DFT results

DFT-r2SCAN predicts that diffusion of the substitutional S–Al-vacancy pair along the Σ3 (111)[1$\bar{1}$0] STGB of CsCl-type IrAl (remark: not checked against measurements) has a segregation energy relative to the same defect in bulk IrAl (negative = favourable) of 0.04 eV.